Simulation summary

Task: estimate the DFT (r2SCAN) result for rhombohedral ZnAl5Si (R3m, #160).
Answer: bulk modulus 91 GPa